First-principles data

crystal; symmetry; case; functional; remark; result
zinc-blende ZnSe; -; P_Se center, in its lowest form at each charge; HSE06; not checked against measurements; triply degenerate eigenvalue of the elastic dipole tensor (q = -1, EF = Ev, > 0 for dilatation of the crystal) -1.9 eV
(101) surface of α-cristobalite SiO₂ with NH₂ at a coverage of 4.9 nm⁻²; -; "surface N atom (bonded to 2 H and Si, and to Al of the adsorbate; donating an H bond to N; 0.3 Å below the adsorbate-free surface's top heavy atom) beside the adsorbed product of the step N-H* + AlMe2(OiPr) → N-AlMe(OiPr)* + CH4, coverage 0.61 per nm²"; r²SCAN ΔSCF on r²SCAN+rVV10 geometries; "its lab check passed, but had no case like this; one of several forms of this termination; the surface is metastable, as it has a lower form; the product may have lower forms"; N 1s binding energy (referenced to the vacuum level of the adsorbate-free surface, calibrated to one measured line) 404.41 eV
cubic gallium phosphide; -; V_Ga-Hᵢ pair, charge 0, spin 1, about C3v symmetry, nucleus: H with 1 P at 1.41 Å, part of the defect, 2.86 Å from the atom with the most spin; HSE06; -; "isotropic component of the ¹H hyperfine tensor 0.61 MHz; electron–nuclear dipolar coupling A_dip of ¹H (A∥ = A_iso + 2A_dip) 0.64 MHz; spin-up minus spin-down electron count in the atom's Voronoi cell 0.039 electrons"
wurtzite gallium nitride; -; As_N-Mg_Ga pair, charge 0, spin 1/2, about C3v symmetry, nucleus: Ga with 3 N at 1.92 to 1.94 Å and 1 As at 2.29 Å, 2.29 Å from the atom with the most spin, mean of 3 alike; PBEsol on HSE06 geometries; -; "CQ(⁶⁹Ga) 10.9 MHz; spin-up minus spin-down electron count in the atom's Voronoi cell 0.016 electrons"
polar orthorhombic hafnium oxide; Pca2₁, No. 29; In_Hf center, net spin 0 μB at charge -1 and 1 μB at charge -2; r²SCAN + one-dimensional multiphonon theory with HSE06 coupling; "one charge is never the lowest (negative U); one charge would lose its carrier to a band; from an extrapolated curve; such values missed their lab check badly, and real capture can be far faster"; electron-capture cross section of the -1 charge state at 300 K, direct multiphonon process 4.7e-22 cm²
gaseous SiF(NH2)2; -; name: diamidofluorosilicon; binary-encounter-Bethe (BEB) theory on G0W0 levels//ωB97X-D3(BJ); not checked against measurements; "rate coefficient for ionization by electron impact (Maxwell–Boltzmann distribution, k_BT_e = 2 eV) 3.2e-16 m³/s; rate coefficient for ionization by electron impact (Maxwell–Boltzmann distribution, k_BT_e = 3 eV) 2.2e-15 m³/s; rate coefficient for ionization by electron impact (Maxwell–Boltzmann distribution, k_BT_e = 5 eV) 1.3e-14 m³/s; rate coefficient for ionization by electron impact (Maxwell–Boltzmann distribution, k_BT_e = 10 eV) 6.4e-14 m³/s"
the intermediate in the aqueous cleavage of the Al-N bond of Al(OH)F(H2O)-NHAl(OH)2(H2O) (a cluster model of AlN) by HF; -; "3 further explicit waters, etchant at 1 mol/L, a path on which the metal first binds the new group; at this point: with the bond whole and a new group other than water on the metal"; B3LYP-D4/C-PCM; -; Al–N_LG distance (LG: leaving group) 2.011 Å
gaseous Ru(OMe)3; -; name: trimethoxoruthenium; G0W0@ωB97X-D3(BJ)//ωB97X-D3(BJ); not checked against measurements; "ionisation energy of occupied level 1, counted from the highest, degenerate levels grouped 8.2 eV; ionisation energy of occupied level 2, counted from the highest, degenerate levels grouped 8.2 eV; ionisation energy of occupied level 3, counted from the highest, degenerate levels grouped 8.6 eV; ionisation energy of occupied level 4, counted from the highest, degenerate levels grouped 10.2 eV; ionisation energy of occupied level 5, counted from the highest, degenerate levels grouped 10.6 eV; ionisation energy of occupied level 6, counted from the highest, degenerate levels grouped 11.4 eV"
amorphous oxide with a metal composition of In:Ga:Zn = 2:1:3; -; "In atom (bonded to 5 O and 1 H; to 6 O without the defect; 2.16 Å from the defect) at an O vacancy holding one H (charge +1; as H on metal; the missing O was bonded to 2 In, 1 Ga and 1 Zn; nearest metals Ga at 1.7 Å, In at 2.2 Å, In at 2.5 Å, Zn at 2.5 Å and Ga at 3.2 Å)"; r²SCAN; "such values missed their lab check, which had only other elements; a learned potential made the glass"; "¹¹⁵In NMR quadrupolar coupling parameter C_Q -216 MHz; quadrupolar asymmetry parameter ηQ 0.81"
amorphous In-Ga mixed oxide with a molar In-to-Ga ratio of 1:5; -; "Ga atom (neighbours O at 1.89, 1.93, 1.93 and 2.14 Å; H at 1.65 Å; nearest metal Ga at 2.89 Å; 1.65 Å from the defect) at an O vacancy holding one H (charge +1; as H on metal; the missing O was bonded to 1 In and 2 Ga; nearest metals Ga at 2.0 Å, In at 2.1 Å, Ga at 3.0 Å, Ga at 3.1 Å and Ga at 3.6 Å)"; r²SCAN; "not checked against measurements; a learned potential made the glass; without the cell's charged background, about 0.2 eV higher per unit of positive charge; with the core hole its sign may differ"; "initial-state chemical shift of the Ga 1s binding energy from its mean in the defect-free film 1.00 eV; initial-state Ga 1s core-level shift (CLS) from the same atom's binding energy in the pristine structure 0.23 eV"
splitting of the Ge-Ge bond by aqueous F⁻ in the Ge(GeH₃)(OH)₂-GeH₃ cluster representing germanium; -; 6 further explicit waters, etchant at 1 mol/L, associative path; r²SCAN-D4/SMD//B3LYP-D4; this method missed its lab check; "Gibbs free energy of association of the separated reactants into the reactant complex at 25 °C 1.7 kJ mol⁻¹; ΔG of TS1 for Ge-F bond formation at 25 °C with respect to the separate reactants 36.1 kJ mol⁻¹; G(first intermediate, adduct) − G(separated reactants) at 25 °C 32.7 kJ mol⁻¹; free energy of the Ge–Ge cleavage transition state TS2 at 25 °C relative to the reactants at infinite separation 99.3 kJ mol⁻¹; free energy of intermediate 2, with the bond cleaved and a new group on the centre, relative to the isolated reactants at 25 °C 83.8 kJ mol⁻¹; free energy of the third activated complex (H transfer) relative to the sum of the individual reactant free energies at 25 °C 88.2 kJ mol⁻¹"
chlorinated α-Al2O3(0001), with 5.1 terminal Cl and 5.1 bridging OH per nm²; -; reaction O-H* + AlMe2(OiPr) → O-AlMe(OiPr)* + CH4 (first ligand exchange), 1.37 nm² cell; RPBE//r²SCAN+rVV10; not checked against measurements; "precursor-state adsorption energy before reaction (negative = bound) 0.70 eV; net reaction energy including product desorption, from separated reactants to separated products -0.31 eV; overall reaction energy at the best site found, separated reactants to separated products -0.54 eV; reaction energy ΔE, separated reactants → adsorbed products (before desorption) -0.25 eV; product desorption energy -0.05 eV"